First-principles data

Mg6In2Al in P-62m, hexagonal / DFT-r2SCAN / G: 20.7 GPa / Young's modulus E: 54.3 GPa / Poisson's ratio σ: 0.31 / density: 3.40 g/cm^3 / hydrostatic bulk modulus: 47.4 GPa / elastic anisotropy index Aᵁ: 0.14